First-principles data

Within r²SCAN+rVV10, the etch step (*C)3SiH + H2O(g) + H2O(g) → (*C)3Si(OH) + H2(g) + H2O(g) (H2O replacing H, with a second H2O as the proton's relay) on 4H-SiC(0001), with one H on each top Si atom (0.98 nm² cell) (remark: on the hexagonally stacked one of this polytype's two terraces) is found to have a zero-point energy term ΔZPE in the reaction barrier from the adsorbed state of -0.04 eV, a ΔE_ZPE of the transition state vs. separated reactants of 0.06 eV, an E_coads(with ZPE) − E_coads(without ZPE) for both molecules before reaction of 0.11 eV and a zero-point correction ΔE_ZPE to the energy of reaction from isolated reactants to isolated products of -0.15 eV.
Within r2SCAN, F_O in a stack of (010)-oriented m-ZrO2 between (001)-oriented TiN electrodes with an O excess of 5.5 nm⁻² (2.0 Å from the electrode's outer plane at interface 1, at a site bonded to 1 Ti + 2 Zr, 9.2×10¹³ per cm²) (remark: one site in one model; not checked against measurements) is found to have a formation energy at the Fermi energy of the electrode, using F2 and O2 molecules as chemical potential references of -0.83 eV.
Within B3LYP-D4/C-PCM, the Si(GeH3)(SiH3)2-H + CH3CO3H reaction in water (Si-H bond oxidation, SiGe cluster model) (3 further explicit waters, etchant at 1 mol/L, one-step oxidation) (remark: this method missed its lab check; B3LYP-D4 and ωB97M-V disagree, so the saddle may be misplaced) is found to have a free-energy increase ΔG at 25 °C between the two states identified by ωB97M-V as setting the barrier of 103.0 kJ/mol.
the aqueous cleavage of the Si-O bond of Si(OSiH3)2F-OSiH3 (a cluster model of SiO2) by water (helped by NH3) (3 further explicit waters, etchant at 1 mol/L, associative path) was studied in ωB97M-V/SMD//B3LYP-D4 (remark: this method missed its lab check), where its ΔG‡ component at 25 °C from the electronic energy in vacuum equals -26.4 kJ/mol, its continuum solvation contribution to the Gibbs energy of activation at 25 °C equals 3.9 kJ/mol, its zero-point energy contribution to the Gibbs free energy of activation at 25 °C equals 12.0 kJ/mol, its thermal enthalpy contribution to ΔG‡ at 25 °C equals -4.7 kJ/mol and its entropic contribution (−TΔS‡) to the Gibbs free energy of activation at 25 °C equals 69.9 kJ/mol.